{"compound": "ordered Hg0.5Zn0.5Se0.5Te0.5", "space_group": "P-4m2, tetragonal", "method": "DFT-HSE06", "theoretical energy gap [eV]": 0.72}
{"compound": "Mg3PtGa3Ge2", "space_group": "P-62m, hexagonal", "method": "DFT-PBEsol", "cell volume per atom [Å^3/atom]": 17.5}
{"compound": "CMn2", "space_group": "C2/m", "system": "spins up-down-up-down", "method": "DFT-PBEsol", "cell volume per atom [Å^3/atom]": 9.4}
{"compound": "carbon disulfide", "space_group": "Pnma, orthorhombic", "system": "at a pressure of 1.5 GPa", "method": "HSE06+D3", "min. optical phonon freq. at Γ (imag. as negative) [1/cm]": 30.38}
{"compound": "CaV4O10", "space_group": "Pmm2, orthorhombic", "system": "FM state", "method": "DFT-HSE06", "maximum site-projected spin moment [μB]": 0.987}
{"compound": "Fe3In4", "space_group": "C2/m, monoclinic", "system": "at a pressure of 4 GPa", "method": "PBEsol+DMFT", "theoretical energy gap [eV]": 0.00}
{"compound": "Co3Cd2", "space_group": "P4/mmm, tetragonal", "method": "MGGAC", "net magnetic moment μ [μB/atom]": 1.05}
{"compound": "NbV2CrN4", "space_group": "Cmmm, orthorhombic", "method": "DFT-PBEsol", "cell volume per atom [Å^3/atom]": 9.0}
{"compound": "Lu6IrTeSe", "space_group": "P-62c, hexagonal", "method": "DFT-r2SCAN", "cell volume per atom [Å^3/atom]": 24.0}
{"compound": "Na6AsPS8", "space_group": "Pm", "method": "PET-OMAD-S (machine-learned potential)", "cell volume per atom [Å^3/atom]": 26.3}
{"compound": "Fe3CoMn2", "space_group": "C2/m, monoclinic", "system": "+1.6% (001) biaxial strain, out-of-plane dimension fixed", "method": "DFT-HSE06", "density of electronic states g(E) within roughly 0.2 eV on either side of the Fermi level [states/eV per atom]": 0.386, "spin polarization near the Fermi level [%]": -46.55, "maximum site-projected spin moment [μB]": 3.600}
{"compound": "Cd4AsSe2I", "space_group": "Fmm2, orthorhombic", "method": "DFT-r2SCAN", "cell volume per atom [Å^3/atom]": 31.2}
{"compound": "ordered ZrTa1.5Nb0.5N", "space_group": "P4mm, tetragonal", "method": "PET-OMat-S (machine-learned potential)", "min. optical phonon freq. at Γ (imag. as negative) [1/cm]": 67.53}
{"compound": "HfCuSi", "space_group": "P63/mmc, hexagonal", "method": "HSE12s", "density of electronic states g(E) within roughly 0.2 eV on either side of the Fermi level [states/eV per atom]": 0.288}
{"compound": "β-boron oxide", "method": "DFT-HSE06", "theoretical lowest direct band-gap energy E_dir [eV]": 10.89}
{"compound": "CaAl2ZrO6", "space_group": "P4/mmm", "method": "DFT-PBEsol", "cell volume per atom [Å^3/atom]": 9.8}